Calculated properties

Crystal & Case & Method & Remark & C–H bond length [angstrom] & C–Si bond length [angstrom] & Height h above the top non-H atom of the adsorbate-free slab [angstrom] \\
\hline
am-SiO2 with a surface OH concentration of 4.1 per nm² & C atom (in C2H6ClSi; bonded to 3 H and Si; one of 2 alike) of the adsorbed product of the step O-H* + SiMe3Cl → O-SiMe2Cl* + CH4, surface concentration Γ = 0.69 nm⁻² & r²SCAN+rVV10 & one small patch, and a learned potential made the glass; the surface is metastable, as it has a lower form; the product may have lower forms & 1.09 & 1.84 & 1.0 \\